DFT results

bare Ta(110), Si atom (in F3Si; bonded to 3 F, and to Ta of the surface) of reacted SiF4 (split into F3Si (on Ta) and F (on Ta)), coverage 0.81 per nm² by r2SCAN on r2SCAN+rVV10 geometries (remark: other products may be lower) => ground-state partial charge on Si from Bader analysis 1.68 e, Bader charge on Si in the core-hole state, including the charge of the hole 1.51 e, increase in the adsorbate's Bader electron population with the core hole (an overestimate of the charge transfer) 0.96
gas-phase proton-transfer reaction MoOCl2I2 + HI → MoOClI3 + HCl by PW6B95-D3(BJ)//ωB97X-D3(BJ) (remark: the same calculation in ωB97M-V missed its lab check on activation energies) => enthalpy barrier at 298 K with respect to the free reactants on the singlet potential energy surface 26.6 kJ/mol
hydroxylated α-cristobalite SiO2(101) with 4.9 single silanols per nm², reaction O-Sb(OEt)2* + H → O-Sb(OEt)(OCHMe)* + H2 (hydrogen abstraction by a radical; following O-H* + Sb(OEt)3 → O-Sb(OEt)2* + EtOH; the grafted Sb is bonded to one O of the surface), 1.63 nm² cell by ωB97M-V//r2SCAN+rVV10 (remark: not checked against measurements) => activation energy with respect to the adsorbed reactant 0.13 eV, apparent activation energy (TS relative to the separated reactants) 0.27 eV, reverse activation energy from the adsorbed products 0.62 eV, overall energy barrier including desorption (largest rise from any state to a later one) 0.27 eV
amorphous mixed oxide of indium, gallium and zinc in the atomic proportions 1:1:2, O atom (neighbours Zn at 1.90 Å (which has 2 O), Ga at 1.97 Å (5 O), Zn at 2.07 Å (3 O), Zn at 2.16 Å (5 O); 2.45 Å from the defect) at an O vacancy with one H 3.4 Å away (charge 0; as H on metal; the missing O was bonded to 1 Ga and 3 Zn; the metals nearest to the vacant site are Zn at 1.8 Å, Ga at 1.8 Å, Zn at 2.9 Å, Zn at 3.4 Å and Zn at 3.4 Å) by HSE06 on r2SCAN geometries (remark: not checked against measurements; a learned potential made the glass; this form is never the stable one in HSE06) => contact hyperfine parameter for O-17 -34.9 MHz, smallest-magnitude principal component of the oxygen-17 hyperfine interaction -26.1 MHz, principal value of A(¹⁷O) with the second-largest magnitude -26.4 MHz, principal ¹⁷O hyperfine coupling constant of largest magnitude -52.1 MHz
gas-phase dissociative ionization e⁻ + Zr(NHMe)(NMe2)3 → Zr(NHMe)(NMe2)2⁺ + NMe2 + 2 e⁻ by r2SCAN-D4//ωB97X-D3(BJ) (remark: not checked against measurements) => thermochemical onset at 0 K 8.70 eV
reconstructed clean m-HfO2(001) surface, subsequently with S substituted for O at 11.4 nm⁻², recoil ejection of S from the surface, kick along the outward normal to the S atom, which has 6 S-Hf bonds to the surface and lies 1.84 Å below the highest atom, 1.06 nm² cell at 0 K, one trajectory after a recoil of 10.09 eV by r2SCAN molecular dynamics => vertical rise Δz of S at 72.79 fs 3.55 Å, vertical rise Δz of S at 96.79 fs 4.03 Å, vertical rise Δz of S at 129.79 fs 4.51 Å, vertical rise Δz of S at 171.79 fs 5.01 Å
amorphous mixed oxide of indium, gallium and zinc in the atomic proportions 3:2:1, O atom (bonded to 3 In and 1 Ga; 2.72 Å from the defect) at interstitial H (charge -1; as a hydroxyl; nearest metals Ga at 2.3 Å, Ga at 2.5 Å, In at 2.6 Å, In at 3.1 Å and In at 3.2 Å) by r2SCAN meta-GGA (remark: such values missed their lab check; a learned potential made the glass; metals trap two of the electrons, and in HSE06 such forms are almost never as stable as charge +1; includes a lasting rearrangement of the glass) => ¹⁷O QCC (C_Q) 2.56 MHz, asymmetry ηQ of the quadrupole coupling tensor 0.15
Ir(111) with no preadsorbed species, band of the scissor of CH2 bonded to C and Ir (mixed with the C-C stretch of CH2 bonded to C and Ir; one mode per cell) at the reacting site after the step Pt(MeCp)Me3 → C9H15Pt* + H* (Pt(MeCp)Me3 dissociates at a C-H bond of the ring's methyl), 1.0 nm² cell by r2SCAN+rVV10 (remark: such values missed their lab check in r2SCAN+rVV10; the product may have lower forms) => harmonic vibrational frequency 1463 cm⁻¹
Si0.5Ge0.5(100)-p(2×2) (clean, buckled dimers), one impact of a neutral 35 eV Ar atom, incident along the normal, on a line that passes 0.80 Å from Ge at the top and 1.81 Å from Ge 1.5 Å below the top, slab at 0 K by PBEsol on r2SCAN geometries (remark: not checked against measurements; not converged with the k-mesh; one trajectory, not a mean) => reaction energy for initial slab + free projectile → relaxed slab + outgoing species at rest 2.87 eV
supported cluster of 4 magnesium atoms on bare β-Si3N4(0001), lowest form found, unreacted with the surface by rev-vdW-DF2 (remark: the same calculation in r2SCAN+rVV10 missed its lab check; the intact adatom is only metastable; the surface is metastable, as it has a lower form) => binding energy per atom relative to isolated adatoms (positive = bound) 0.09 eV
fluorinated MgO(111), with 13.1 F per nm², reaction Mg* + 2 F* + 2 HCl(g) → Mg vacancy + MgCl2(g) + 2 HF(g) at a top Mg atom (originally bonded to 3 O and 3 F), 1.22 nm² cell by HSE06-D3(BJ)//r2SCAN+rVV10 (remark: r2SCAN+rVV10 missed its lab check on which materials etch) => ΔE_rxn per atom removed (overall reaction) 6.60 eV
loss of one O atom from adsorbed N2O to the Ru(0001) surface, leaving N2* and O*, at a CH2CHCHCH2 precoverage of 2.0 per nm², 1.02 nm² cell by RPBE//rev-vdW-DF2 (remark: not checked against measurements) => reaction energy relative to isolated adsorbed species, without coadsorbate interactions -2.87 eV
Mg-doped, O-deficient tetragonal HfO2 (P42/nmc) with Mg on 6.25% of cation sites and compensating vacancies on 3.12% of O sites, clamped to the polar phase's (001) plane at -2% biaxial strain, in its own lowest orientation, one quasi-random Hf30Mg2O62 cell by r2SCAN+rVV10 (remark: the tetragonal cell is distorted, and is tetragonal only on average) => average Bader charge per Mg atom 1.77 e, average Bader charge per Hf atom 2.73 e, average Bader charge per O atom -1.38 e
Ni at the Σ3(111)[1-10] coherent twin boundary in fcc Rh, substituting for Rh, 3.2 solute atoms per nm² by r2SCAN + Landauer transport (remark: this method missed its lab check on pure metals' clean boundaries; what a magnetic solute adds depends strongly on the functional; the functionals differ on the solute's moment; may not be converged) => spin-up areal resistance 0.447 fΩ m², spin-down RA product 0.230 fΩ m²
alpha-Al2O3 (R-3c), Tc_Al, charge +3, spin 1/2, about C1 symmetry by r2SCAN on HSE06 geometries => sum of Al atomic spin populations 0.03 electrons, sum of O atomic spin populations 0.22 electrons, sum of Tc atomic spin populations 0.76 electrons
sphalerite-structure AlN:(Mg,V) with 8.33 at.% Mg and 4.17 at.% V relative to all cations, stress-free, one quasi-random Al42Mg4V2N48 cell by r2SCAN meta-GGA (remark: the same calculation in HSE06 missed its lab check) => calculated bandgap energy (counting any defect levels) 0.79 eV
reaction HfHCp(NH)Cl* → HfHCpCl* + NH* on Hf/N-terminated HfN(100) by harmonic transition-state theory on rev-vdW-DF2 (remark: this method missed its lab check on barriers) => 200 °C forward rate constant, log10(k/s⁻¹) -4.8, 300 °C forward rate constant, log10(k/s⁻¹) -1.7, 400 °C forward rate constant, log10(k/s⁻¹) 0.4, log10(k_rev/s⁻¹) at 300 °C, per site at unit coverages 10.2
amorphous Hf2Si2O5N2, one He atom, at one cell's bottleneck, in a ring of 2 Hf, 6 Si, 1 N and 7 O atoms, centred 1.97 Å from the nearest atom of the undisturbed glass, closest contact He to O 2.19 Å by transition-state theory on r2SCAN+rVV10 (remark: not checked against measurements; a learned potential made the glass; uncertain by an order of magnitude or more; a real film may be far more permeable) => log₁₀[P/(mol m⁻¹ s⁻¹ Pa⁻¹)] (that cell, dilute gas, 25 °C) -24.1, log₁₀[P/(mol m⁻¹ s⁻¹ Pa⁻¹)] (that cell, dilute gas, 200 °C) -20.1, log₁₀[P/(mol m⁻¹ s⁻¹ Pa⁻¹)] (that cell, dilute gas, 400 °C) -18.1, log₁₀[P/(mol m⁻¹ s⁻¹ Pa⁻¹)] (that cell, dilute gas, 900 °C) -16.0
CoAl (Pm-3m), in uniaxial strain normal to (111), lateral lattice held by GGA-PBEsol => true stress at 36% tensile strain 33.0 GPa
amorphous InGaO_x (In/Ga = 1/2), O atom (bonded to 3 Ga; to 1 In and 3 Ga without the defect; 3.42 Å from the defect) at an O vacancy (charge +2; the missing O was bonded to 3 In and 1 Ga; nearest metals Ga at 2.3 Å, In at 2.3 Å, In at 2.4 Å, In at 2.7 Å and Ga at 2.9 Å) by HSE06 on r2SCAN geometries (remark: such values missed their lab check; a learned potential made the glass) => ¹⁷O QCC (C_Q) 4.20 MHz
2H-MoS2 (P63/mmc), C on S's site next to C on S's site, 2H polytype, at the measured lattice, charge -1, D3h symmetry, local vibrational mode: the 2nd highest of 5, shared by the defect's C and C, 2-fold degenerate by GGA-PBEsol => harmonic frequency 686 cm⁻¹
interstitially incorporated C close to where the Al2O3 film meets the 4H-SiC(0001) substrate, 1.7 Å into the amorphous Al2O3 from interface 2, the C face, (000-1), of 4H-SiC against Al2O3, bonded to 1 Al + 2 O at charge 0, bonded to 2 Al + 1 O at charge -4 by r2SCAN meta-GGA (remark: one site in one model; includes a wider rearrangement of the stack; its rebonding leaves an atom further out short of a bond; involves a charge that breaks a bond of the interface's own; the defect moves or rebonds away from this site; not converged with the cell's size; the same calculation in HSE06 missed its lab check) => effective correlation energy U for defect charge q = -1 0.29 eV, effective correlation energy U for defect charge q = -2 1.53 eV
C (Fd-3m), Ag on C's site, charge -2, spin 1/2, about Cs symmetry, nucleus: C with 4 C at 1.54 to 1.57 Å, 4.64 Å from the atom with the most spin by PBEsol on HSE06 geometries => A_iso(¹³C) 12.3 MHz, b(¹³C) (where A∥ = a + 2b) 0.91 MHz, spin-up minus spin-down electron count in the atom's Voronoi cell 0.011 electrons
hydroxyl-terminated hexagonal La2O3(0001) with a surface OH density of 10.0 nm⁻², reaction O-H* + O-La(OH)2* → (O)2La(OH)* + H2O (condensation; following O-H* + LaCp3 → O-La(C5H5)2* + CpH and then O-La(C5H5)2* + H2O → O-La(C5H5)(OH)* + CpH and then O-La(C5H5)(OH)* + H2O → O-La(OH)2* + CpH; the grafted La is bonded to one O and two OH of the surface), 1.20 nm² cell by HSE06-D3(BJ)//r2SCAN+rVV10 (remark: not checked against measurements) => activation energy 0.65 eV, reverse activation energy from the adsorbed products 0.00 eV, overall energy barrier including desorption (largest rise from any state to a later one) 1.61 eV
bare (100)-oriented germanium surface with asymmetric dimers in a primitive (2×2) pattern, surface Ge atom (bonded to 3 Ge, and to S of the adsorbate; 0.7 Å below the adsorbate-free surface's top heavy atom) beside reacted SF4 (split into F2S (on Ge) and 2 × F (on Ge)), coverage 0.78 per nm² by r2SCAN on r2SCAN+rVV10 geometries (remark: other products may be lower) => ground-state partial charge on Ge from Bader analysis 0.16 e, Bader charge on Ge in the core-hole state, including the charge of the hole -0.05 e
TiAl (P4/mmm), Cl_i, most stable site, Cl next to 1 Al and 4 Ti, host Al displaced off the lattice sites, Cl taken from Cl2 gas by r2SCAN+rVV10 on rescaled r2SCAN geometries (remark: not checked against measurements; run without spin, though r2SCAN would give the crystal moments) => E_sol (no ZPE) 1.91 eV, E_sol incl. r2SCAN ZPE 1.96 eV
3C-GaP, Hf_Ga, charge 0, spin 1/2, about D2 symmetry, nucleus: Hf with 4 P at 2.49 Å, part of the defect and with the most spin by r2SCAN on HSE06 geometries => spin-up minus spin-down electron count in the atom's Voronoi cell 0.530 electrons
amorphous mixed oxide of indium, gallium and zinc in the atomic proportions 2:3:1, Ga atom (bonded to 4 O; to 5 O without the defect; 3.79 Å from the defect) at an O vacancy holding one H (charge -1; as H on metal; the missing O was bonded to 1 In, 1 Ga and 2 Zn; nearest metals Zn at 1.8 Å, Zn at 1.9 Å, Ga at 2.1 Å, In at 2.4 Å and In at 3.4 Å) by LAK on r2SCAN geometries (remark: such values missed their lab check; a learned potential made the glass; metals trap two of the electrons, and in HSE06 such forms are almost never as stable as charge +1) => ⁷¹Ga quadrupolar coupling constant C_Q -6.1 MHz
Ti at the coincidence interface of Cu(111) with Al-terminated wurtzite AlN(0001), one solute atom per 0.72 nm², matched at 13:9 surface cells, rotated by 13.9°, AlN strained by -2.2% and -2.2% by GGA-PBEsol (remark: not checked against measurements; an idealized interface, with no sites tried inside the AlN) => impurity segregation energy from substitutional solution in bulk copper, energetically most favourable site (negative if bound) -0.26 eV
amorphous Ta2O5 with 4.7 OH per nm², Zr atom (in C7H12NOZr; bonded to O, N and 5 C, and to O of the surface) of the adsorbed product of the step O-Zr(C5H5)(NMe2)2* + H2O → O-Zr(C5H5)(NMe2)(OH)* + HNMe2 (earlier: ZrCp(NMe2)3 binds at O-H and loses NMe2 as HNMe2), coverage 0.79 per nm² by r2SCAN on r2SCAN+rVV10 geometries (remark: one small patch, and a learned potential made the glass; the surface is metastable, as it has a lower form; the product may have lower forms) => ground-state partial charge on Zr from Bader analysis 2.40 e, Bader charge on Zr in the core-hole state, including the charge of the hole 2.34 e, increase in the adsorbate's Bader electron population with the core hole (an overestimate of the charge transfer) 0.26
isolated Sn adatom at the A step of stepped Re(0001) (square microfacet) by transition-state theory on RPBE with r2SCAN+rVV10's prefactor (remark: the same calculation in r2SCAN+rVV10 missed its lab check on barriers) => Γ_edge per path for hops along the step foot at 25 °C 2100 s⁻¹, Γ_edge per path for hops along the step foot at 100 °C 140000 s⁻¹, Γ_edge per path for hops along the step foot at 250 °C 1.7e+07 s⁻¹, Γ_edge per path for hops along the step foot at 400 °C 2.5e+08 s⁻¹
reaction Ti(CH3)Cl3(g) + 7 SiH3Cl(g) → TiSi2(s) + 5 SiCl2(g) + 10 H2(g) + CH4(g) by ωB97M-V with measured sublimation enthalpies and rev-vdW-DF2's formation energy of the solid (remark: this method missed its lab check) => ΔH(298 K) of reaction 4.71 eV